DFT results

At the r2SCAN level, Co on Al's site in wurtzite AlN (P63mc) (charge +1, 5 unpaired electrons) shows a displacement of Co from the lattice site of 0.00 Å.